{"formula": "amorphous In-Ga-Zn oxide (In:Ga:Zn = 4:1:1)", "case": "O atom (neighbours Ga at 1.97 Å (which has 5 O), Zn at 2.12 Å (5 O), In at 2.19 Å (5 O), In at 2.23 Å (6 O)), defect-free, quenched sample 4, 1 eV broadening, energy scale calibrated to ZnO's measured peak", "xc": "r2SCAN with a full core hole", "remark": "such values missed their lab check; a learned potential made the glass", "O K-edge XANES peak energy (peak 5 of 5) [eV]": 544.7}
{"formula": "amorphous In-Zn-O with In:Zn = 1:1", "case": "O atom (neighbours Zn at 1.98 Å (which has 4 O), Zn at 2.00 Å (4 O), Zn at 2.06 Å (4 O), In at 2.17 Å (5 O); 2.73 Å from the defect) at an O vacancy (charge 0; the missing O was bonded to 3 In; nearest metals In at 1.8 Å, In at 1.9 Å, In at 2.7 Å, Zn at 3.0 Å and Zn at 3.3 Å), broadened by 1 eV, energy scale aligned to the experimental peak of ZnO", "xc": "LAK with a full core hole on r2SCAN geometries", "remark": "such values missed their lab check; a learned potential made the glass", "O K-edge XANES peak energy (peak 5 of 5) [eV]": 547.0}
{"formula": "amorphous oxide with a metal composition of In:Ga:Zn = 1:1:2", "case": "O atom (neighbours Ga at 1.88 Å (which has 5 O), Zn at 1.92 Å (4 O), In at 2.10 Å (5 O)), no defects, quench #1, broadening = 1 eV, energy calibrated to expt. ZnO peak", "xc": "LAK with a full core hole on r2SCAN geometries", "remark": "such values missed their lab check; a learned potential made the glass", "O K-edge XANES peak energy (peak 5 of 5) [eV]": 544.1}
{"formula": "InGaZnO4 in a low-density amorphous state at 5.24 g/cm³", "case": "O atom (neighbours Ga at 1.87 Å (which has 4 O), Zn at 1.96 Å (4 O), In at 2.04 Å (5 O)), no defects, quench #3, broadening = 1 eV, energy calibrated to expt. ZnO peak", "xc": "LAK with a full core hole on r2SCAN geometries", "remark": "such values missed their lab check; a learned potential made the glass", "O K-edge XANES peak energy (peak 5 of 5) [eV]": 545.7}
{"formula": "Ga2O3 (amorphous)", "case": "O atom (neighbours Ga at 1.83 Å (which has 4 O), Ga at 1.87 Å (5 O), Ga at 2.19 Å (5 O)), no defects, quench #3, broadening = 1 eV, energy calibrated to expt. ZnO peak", "xc": "LAK with a full core hole on r2SCAN geometries", "remark": "such values missed their lab check; a learned potential made the glass", "O K-edge XANES peak energy (peak 5 of 5) [eV]": 547.2}
{"formula": "amorphous In-Ga-Zn oxide (In:Ga:Zn = 1:3:6)", "case": "O atom (neighbours Ga at 1.84 Å (which has 4 O), Zn at 1.94 Å (5 O), Zn at 2.31 Å (5 O), In at 2.34 Å (6 O)), defect-free, quenched sample 1, 1 eV broadening, energy scale calibrated to ZnO's measured peak", "xc": "r2SCAN with a full core hole", "remark": "such values missed their lab check; a learned potential made the glass", "O K-edge XANES peak energy (peak 5 of 5) [eV]": 543.9}
{"formula": "amorphous In-Ga-O with In:Ga = 3:1", "case": "O atom (neighbours In at 2.12 Å (which has 5 O), In at 2.13 Å (5 O), In at 2.21 Å (5 O), In at 2.44 Å (6 O); 1.59 Å from the defect) at an O vacancy (charge +2; the missing O was bonded to 3 In; nearest metals In at 2.3 Å, In at 2.4 Å, In at 2.5 Å, In at 2.8 Å and Ga at 3.7 Å), broadened by 1 eV, energy scale aligned to the experimental peak of ZnO", "xc": "LAK with a full core hole on r2SCAN geometries", "remark": "such values missed their lab check; a learned potential made the glass", "O K-edge XANES peak energy (peak 5 of 5) [eV]": 547.0}
{"formula": "amorphous oxide with a metal composition of In:Ga:Zn = 3:1:2", "case": "O atom (neighbours Zn at 1.90 Å (which has 4 O), In at 2.05 Å (5 O), In at 2.06 Å (6 O)), no defects, quench #1, broadening = 1 eV, energy calibrated to expt. ZnO peak", "xc": "r2SCAN with half a core hole", "remark": "such values missed their lab check; a learned potential made the glass", "O K-edge XANES peak energy (peak 5 of 5) [eV]": 544.8}
{"formula": "amorphous In-Ga-Zn oxide (In:Ga:Zn = 1:1:4)", "case": "O atom (neighbours Ga at 1.89 Å (which has 4 O), Zn at 1.91 Å (4 O), In at 2.13 Å (5 O); 2.3 Å from the defect) at an O vacancy (charge +2; the missing O was bonded to 1 In, 1 Ga and 1 Zn; nearest metals In at 2.3 Å, Zn at 2.5 Å, Ga at 2.7 Å, In at 3.4 Å and In at 3.5 Å), 1 eV broadening, energy scale calibrated to ZnO's measured peak", "xc": "r2SCAN with half a core hole", "remark": "such values missed their lab check; a learned potential made the glass", "O K-edge XANES peak energy (peak 5 of 5) [eV]": 547.2}
{"formula": "amorphous In-Ga oxide (In:Ga = 1:1)", "case": "O atom (neighbours In at 2.00 Å (which has 4 O), In at 2.04 Å (5 O)), defect-free, quenched sample 4, 1 eV broadening, energy scale calibrated to ZnO's measured peak", "xc": "LAK with a full core hole on r2SCAN geometries", "remark": "such values missed their lab check; a learned potential made the glass", "O K-edge XANES peak energy (peak 5 of 5) [eV]": 545.1}
{"formula": "amorphous oxide with a metal composition of In:Ga:Zn = 1:3:2", "case": "O atom (neighbours Ga at 1.84 Å (which has 4 O), Ga at 1.93 Å (5 O), Zn at 2.04 Å (5 O)), no defects, quench #1, broadening = 1 eV, energy calibrated to expt. ZnO peak", "xc": "r2SCAN with half a core hole", "remark": "such values missed their lab check; a learned potential made the glass", "O K-edge XANES peak energy (peak 5 of 6) [eV]": 541.0, "O K-edge XANES peak energy (peak 6 of 6) [eV]": 543.2}
{"formula": "In2O3 (amorphous)", "case": "O atom (neighbours In at 2.10 Å (which has 6 O), In at 2.19 Å (6 O), In at 2.19 Å (6 O)), no defects, quench #4, broadening = 1 eV, energy calibrated to expt. ZnO peak", "xc": "LAK with a full core hole on r2SCAN geometries", "remark": "such values missed their lab check; a learned potential made the glass", "O K-edge XANES peak energy (peak 5 of 5) [eV]": 547.0}
{"formula": "amorphous oxide with a metal composition of In:Ga:Zn = 1:2:1", "case": "O atom (neighbours Ga at 1.86 Å (which has 5 O), Zn at 1.91 Å (4 O), In at 2.06 Å (5 O); 2.53 Å from the defect) at an O vacancy (charge +2; the missing O was bonded to 1 In and 2 Ga; nearest metals In at 1.8 Å, Ga at 1.9 Å, Ga at 2.2 Å, Ga at 3.5 Å and Zn at 3.7 Å), broadened by 1 eV, energy scale aligned to the experimental peak of ZnO", "xc": "r2SCAN with half a core hole", "remark": "such values missed their lab check; a learned potential made the glass; includes a lasting rearrangement of the glass", "O K-edge XANES peak energy (peak 5 of 6) [eV]": 543.7, "O K-edge XANES peak energy (peak 6 of 6) [eV]": 547.2}
{"formula": "amorphous oxide with a metal composition of In:Ga:Zn = 2:1:2", "case": "O atom (neighbours Ga at 1.83 Å (which has 4 O), Ga at 1.86 Å (3 O), Zn at 1.93 Å (4 O); 2.71 Å from the defect) at an O vacancy (charge 0; the missing O was bonded to 3 In and 1 Ga; nearest metals Ga at 1.8 Å, In at 2.0 Å, In at 2.4 Å, In at 2.5 Å and Ga at 3.5 Å), broadened by 1 eV, energy scale aligned to the experimental peak of ZnO", "xc": "r2SCAN with half a core hole", "remark": "such values missed their lab check; a learned potential made the glass", "O K-edge XANES peak energy (peak 5 of 5) [eV]": 547.4}
{"formula": "amorphous In-Ga-Zn oxide (In:Ga:Zn = 4:2:3)", "case": "O atom (neighbours Zn at 2.02 Å (which has 4 O), In at 2.04 Å (5 O), Zn at 2.11 Å (5 O), In at 2.12 Å (6 O)), defect-free, quenched sample 1, 1 eV broadening, energy scale calibrated to ZnO's measured peak", "xc": "r2SCAN with half a core hole", "remark": "such values missed their lab check; a learned potential made the glass", "O K-edge XANES peak energy (peak 5 of 5) [eV]": 546.4}
{"formula": "amorphous oxide with a metal composition of In:Ga:Zn = 2:2:1", "case": "O atom (neighbours Zn at 1.89 Å (which has 4 O), In at 2.05 Å (5 O), In at 2.07 Å (6 O)), no defects, quench #2, broadening = 1 eV, energy calibrated to expt. ZnO peak", "xc": "r2SCAN with a full core hole", "remark": "such values missed their lab check; a learned potential made the glass", "O K-edge XANES peak energy (peak 5 of 5) [eV]": 542.4}